DFT results

* Y2Ir4CuP3 (P-4m2), neutral Cu vacancy, 40-atom cell: PBEsol electronic DOS in a window of about ±0.4 eV centered on the Fermi energy 0.348 states/eV per atom
* orthorhombic W₃ReS₄Se₄ (Pmm2, No. 25): HSE06 electronic DOS in a window of about ±0.4 eV centered on the Fermi energy 0.104 states/eV per atom, spin polarization P close to the Fermi level 20.89 %, maximum local spin moment 0.453 Bohr magnetons
* monoclinic Hf₂NiSi₂ (C2/m, No. 12): EV93 (remark: doubtful: the average over energy may be far from the value at the Fermi level itself, and can even change the other way) electronic DOS in a window of about ±0.4 eV centered on the Fermi energy 0.483 states/eV per atom
* tetragonal Mg₅Zn₄ (I4/mmm, No. 139): HSE06 electronic DOS in a window of about ±0.4 eV centered on the Fermi energy 0.303 states/eV per atom
* monoclinic TiV₂WSi₂ (Pm, No. 6): HSE06 electronic DOS in a window of about ±0.4 eV centered on the Fermi energy 0.462 states/eV per atom
* A15 Mo₃Al (Pm3̄n, No. 223), Nb(Al), 1 out of 8: HSEsol electronic DOS in a window of about ±0.4 eV centered on the Fermi energy 0.376 states/eV per atom
* tetragonal SrYCr₂O₈ (I4̄m2, No. 119): PBEsol electronic DOS in a window of about ±0.4 eV centered on the Fermi energy 0.466 states/eV per atom, spin polarization P close to the Fermi level 57.18 %, maximum local spin moment 0.347 Bohr magnetons
* quadruple perovskite CaMn₃V₄O₁₂, Se(O), 1 out of 24: r2SCAN+rVV10 electronic DOS in a window of about ±0.4 eV centered on the Fermi energy 0.290 states/eV per atom, spin polarization P close to the Fermi level 99.92 %, total spin magnetic moment of the cell 38 Bohr magnetons, maximum local spin moment 4.141 Bohr magnetons
* Fe2Co5Ni2Pd3 (C2/m): r2SCAN electronic DOS in a window of about ±0.4 eV centered on the Fermi energy 0.748 states/eV per atom, spin polarization P close to the Fermi level -67.57 %, maximum local spin moment 3.192 Bohr magnetons
* monoclinic SrHf₁₄Si₉ (Cm, No. 8), closely spaced dopants: r2SCAN electronic DOS in a window of about ±0.4 eV centered on the Fermi energy 0.486 states/eV per atom
* rhombohedral MgLaSc₂Pd₄ (R3̄m, No. 166), Ta(Sc), 1 out of 8: PBEsol electronic DOS in a window of about ±0.4 eV centered on the Fermi energy 0.659 states/eV per atom
* trigonal HfSnS₂Te₂ (P3̄m1, No. 164), v(S)×, 24-atom host supercell: rVV10 electronic DOS in a window of about ±0.4 eV centered on the Fermi energy 0.283 states/eV per atom
* rhombohedral Sc₂Co₃Pt (R3̄m, No. 166), v(Sc)×, 24-atom host supercell: HSE06 electronic DOS in a window of about ±0.4 eV centered on the Fermi energy 0.388 states/eV per atom, spin polarization P close to the Fermi level -24.38 %, total spin magnetic moment of the cell 17.17 Bohr magnetons, maximum local spin moment 2.004 Bohr magnetons
* rhombohedral Pt₃Au (R3̄m, No. 166), Bᵢ×, 36-atom host supercell: r2SCAN+SOC electronic DOS in a window of about ±0.4 eV centered on the Fermi energy 0.931 states/eV per atom
* Mo2HfTaC2N2 (C2/m): PBEsol electronic DOS in a window of about ±0.4 eV centered on the Fermi energy 0.443 states/eV per atom, highest Gamma-point phonon wavenumber of the calculated cell 674.9 1/cm
* monoclinic Ag₆Zn₆Sn (C2/m, No. 12): optB88-vdW electronic DOS in a window of about ±0.4 eV centered on the Fermi energy 0.273 states/eV per atom
* chromium gallium carbide MAX phase: vdW-DF3-opt1 electronic DOS in a window of about ±0.4 eV centered on the Fermi energy 0.913 states/eV per atom
* Mn4N (Pm-3m): OFR2 (remark: doubtful) electronic DOS in a window of about ±0.4 eV centered on the Fermi energy 0.797 states/eV per atom, spin polarization P close to the Fermi level 51.71 %, maximum local spin moment 3.399 Bohr magnetons; vs measured: ordered moment 3.53 μB (antiperovskite, powder, for Mn, 300 K, corner site Mn(I), neutron diffraction)
* monoclinic BiSbTe₃ (C2/m, No. 12), P(Te) (next to 4 Te), 8.33% P-doped: HSE06 electronic DOS in a window of about ±0.4 eV centered on the Fermi energy 0.256 states/eV per atom
* cubic Mg₂ZrRh (F4̄3m, No. 216): MS-PBEl electronic DOS in a window of about ±0.4 eV centered on the Fermi energy 0.848 states/eV per atom
* orthorhombic Ir₃CoSi₂ (Pmc2₁, No. 26), v(Ir)× (next to 8 Ir and 5 Si), 24-atom host supercell: r2SCAN+rVV10 electronic DOS in a window of about ±0.4 eV centered on the Fermi energy 0.529 states/eV per atom, spin polarization P close to the Fermi level -13.93 %, total spin magnetic moment of the cell 6.094 Bohr magnetons, maximum local spin moment 1.620 Bohr magnetons
* Ca6LaTe8 (I4/mmm), neutral Ca vacancy, 30-atom cell: r2SCAN electronic DOS in a window of about ±0.4 eV centered on the Fermi energy 0.640 states/eV per atom
* B2 CoGa (Pm-3m): MS2 electronic DOS in a window of about ±0.4 eV centered on the Fermi energy 0.573 states/eV per atom
* hexagonal Hf₄GePN₂ (P6̄m2, No. 187), Heᵢ×, 32-atom host supercell: LDA electronic DOS in a window of about ±0.4 eV centered on the Fermi energy 0.325 states/eV per atom